Computed values

Within HSE06, CuFeBr2I2 (P1, No. 1) is found to have an average volume per atom of 36.9 Å³/atom.
Be3HgS4 (P-43m) was studied in PBEsol, where its average volume per atom equals 16.7 Å³/atom.
Within PET-OMat-S (machine-learned potential), CrMn8 (I4/mmm) is found to have a shear modulus (VRH average) of 62.19 GPa, a VRH-averaged elastic modulus E of 160.1 GPa, an elastic stiffness coefficient c11 of 252.8 GPa, an elastic stiffness coefficient c12 of 2.80 GPa, an elastic stiffness coefficient c13 of 116.3 GPa and an elastic stiffness coefficient c33 of 151.4 GPa.
LaAg2AlPb (I4mm) (I4mm order with 100% unlike pairs) was studied in N12 (remark: doubtful: it includes the strain energy of another functional's geometry), where its E_f equals -0.29 eV atom⁻¹.
Within r2SCAN, SrCaSe4 (P4/nbm, No. 125) (remark: doubtful: two programs disagree under PBEsol) is found to have an extinction coefficient at 589 nm of 0.103.
Within PBEsol+DMFT, Ag2TiSe3 (Cmc21, No. 36) (in the unit cell of Ag2SnSe3) is found to have a largest paramagnetic-state d-shell local moment at long times of 0.026 μ_B and a maximum short-time (τ = 0) d-shell moment of 1.499 μ_B.
Within r2SCAN, tetragonal Mo5Si3 (I4/mcm, No. 140) (uniaxial strain ε = +1.5% along [110]) is found to have an electronic density of states near the Fermi level (within about 0.4 eV) of 0.611 states/eV per atom, an E_strained − E_unstrained of 3.591 meV per atom and a tension-positive uniaxial stress of 5.435 GPa.
Hf2CrIr (P4/mmm) was studied in LDA, where its electronic density of states near the Fermi level (within about 0.2 eV) equals 0.885 states/eV per atom, its ⟨vF⟩ equals 2.969 10⁵ m/s, its spin polarisation in the vicinity of the Fermi level equals -26.96 % and its maximum spin magnetic moment on a single atom equals 0.932 μ_B.
BiVCl6 (R-3) (-1% uniaxial strain along [0001]) was studied in HSE06, where its maximum spin magnetic moment on a single atom equals 1.878 μ_B.
WPd3 (Pm-3n, No. 223) (in the unit cell of WNi3) was studied in EAM (force field), where its bulk modulus equals 601 GPa.
B2 AgZn was studied in LDA+SOC, where its electronic density of states near the Fermi level (within about 0.2 eV) equals 0.242 states/eV per atom and its ⟨vF⟩ equals 14.63 10⁵ m/s.
Within mBEEF, Ti2W2Co2NiPt (Cmmm, No. 65) ((001) biaxial strain, ε = +0.5%) is found to have an electronic density of states near the Fermi level (within about 0.2 eV) of 0.879 states/eV per atom.
Within HSE06, Cs2AgSnBr5Cl (I4mm) (remark: without LO-TO splitting) is found to have a highest-frequency Γ mode without LO–TO splitting of 190 1/cm.
Within LDA, CoNi3 (I4/mmm, No. 139) is found to have an average volume per atom of 10.0 Å³/atom.
Na4GaCl5 (C2/m) (+2% biaxial strain in the (001) plane) was studied in r2SCAN, where its average electron effective mass equals 1.52 mₑ.
Pt3Pd2In (Fddd, No. 70) was studied in r2SCAN, where its average volume per atom equals 15.8 Å³/atom.